{"compound": "monoclinic Se4TiW", "space_group": "#10", "method": "rVV10", "remark": "without LO-TO splitting", "highest zone-center phonon [cm⁻¹]": 300}
{"compound": "C6H5N3OS", "space_group": "P21", "system": "at 2 GPa", "method": "PET-MAD-S 1.6+D3(BJ) (machine-learned potential)", "remark": "without LO-TO splitting", "highest zone-center phonon [cm⁻¹]": 3205}
{"compound": "monoclinic C7H9N", "space_group": "#15", "system": "external pressure of 6 GPa", "method": "r²SCAN+D3(BJ)", "remark": "doubtful: the cell isn't fully relaxed; without LO-TO splitting", "highest zone-center phonon [cm⁻¹]": 3217}
{"compound": "CdTiN2", "space_group": "Pna21", "method": "PET-OMat-S (machine-learned potential)", "remark": "without LO-TO splitting", "highest zone-center phonon [cm⁻¹]": 761}
{"compound": "CrTa4NbGe6", "space_group": "P2/m", "method": "GGA-PBEsol", "remark": "without LO-TO splitting", "highest zone-center phonon [cm⁻¹]": 270}
{"compound": "orthorhombic Cu6NbTi5", "space_group": "#71", "method": "GGA-PBEsol", "remark": "without LO-TO splitting", "highest zone-center phonon [cm⁻¹]": 303}
{"compound": "PtNi2Cu3", "space_group": "Amm2", "method": "EAM (force field)", "remark": "without LO-TO splitting", "highest zone-center phonon [cm⁻¹]": 284}
{"compound": "tetragonal Ca3NdPd4", "space_group": "#123", "method": "MACE-MPA-0 (machine-learned potential)", "remark": "without LO-TO splitting", "highest zone-center phonon [cm⁻¹]": 204}
{"compound": "cubic CsNa2P", "space_group": "#225", "method": "PBEsol+D3", "remark": "without LO-TO splitting", "highest zone-center phonon [cm⁻¹]": 162}
{"compound": "Ba3CaHf2Se8", "space_group": "P-3m1", "method": "SevenNet-l3i5 (machine-learned potential)", "remark": "without LO-TO splitting", "highest zone-center phonon [cm⁻¹]": 287}
{"compound": "tetragonal Bi3Ga4Sb", "space_group": "#107", "method": "GGA-PBEsol", "remark": "without LO-TO splitting", "highest zone-center phonon [cm⁻¹]": 160}
{"compound": "triclinic C2H7N3O2", "space_group": "#2", "method": "HSE06+D3(BJ)", "remark": "without LO-TO splitting", "highest zone-center phonon [cm⁻¹]": 3331}
{"compound": "tetragonal CoMn2Si", "space_group": "#139", "method": "DFT-LDA", "remark": "without LO-TO splitting", "highest zone-center phonon [cm⁻¹]": 378}
{"compound": "tetragonal AgFPbTe", "space_group": "#129", "method": "SevenNet-l3i5 (machine-learned potential)", "remark": "without LO-TO splitting", "highest zone-center phonon [cm⁻¹]": 195}
{"compound": "ZrPdAgTl", "space_group": "F-43m", "method": "SevenNet-0 (machine-learned potential)", "remark": "without LO-TO splitting", "highest zone-center phonon [cm⁻¹]": 130}
{"compound": "Ir2PtNi", "space_group": "P4/mmm", "method": "GGA-PBEsol", "remark": "without LO-TO splitting", "highest zone-center phonon [cm⁻¹]": 263}
{"compound": "hexagonal BNi2", "space_group": "#194", "method": "HSE", "remark": "without LO-TO splitting", "highest zone-center phonon [cm⁻¹]": 660}
{"compound": "Co4Pd5Ni", "space_group": "P2/m", "method": "PET-OMat-S (machine-learned potential)", "remark": "without LO-TO splitting", "highest zone-center phonon [cm⁻¹]": 247}
{"compound": "MgPt2", "space_group": "Fd-3m", "method": "MACE-MPA-0 (machine-learned potential)", "remark": "without LO-TO splitting", "highest zone-center phonon [cm⁻¹]": 243}
{"compound": "orthorhombic ordered Zn0.2Hg0.8Se0.2Te0.8", "space_group": "#44", "method": "Stillinger-Weber (force field)", "remark": "without LO-TO splitting", "highest zone-center phonon [cm⁻¹]": 258}
{"compound": "monoclinic ordered GaSe0.25S0.75", "space_group": "#8", "method": "PET-MAD-S 1.6+D3(BJ) (machine-learned potential)", "remark": "without LO-TO splitting", "highest zone-center phonon [cm⁻¹]": 366}
{"compound": "SnHfS2Se2", "system": "sheet", "method": "GGA-PBEsol", "remark": "without LO-TO splitting", "highest zone-center phonon [cm⁻¹]": 314}
{"compound": "tetragonal AgRu3Ti8", "space_group": "#123", "method": "HSE", "remark": "without LO-TO splitting", "highest zone-center phonon [cm⁻¹]": 359}
{"compound": "Y4InTe2S", "space_group": "I4/mmm", "method": "PET-OMat-S (machine-learned potential)", "remark": "without LO-TO splitting", "highest zone-center phonon [cm⁻¹]": 229}